First-principles data

Within DFT-r2SCAN, the point defect La_Au⁰ in ZnAuYLa in #216 (32-atom supercell) is found to have a density of states within about 0.4 eV of the Fermi level of 0.828 states/eV per atom.